Calculated properties

formula; space group; theory; calculated band gap [eV]
LaRhPtAl2; P4/nmm; r²SCAN; 0.00